{"formula": "MgRhCuGa", "sg": "F4̄3m", "xc": "r2SCAN+SOC", "average volume per atom [Å³ per atom]": 13.9}
{"formula": "Nb₄VCrC₂N₄", "sg": "Cm", "case": "(100) in-plane biaxial strain of -1.5%", "xc": "HSE06", "average volume per atom [Å³ per atom]": 9.8}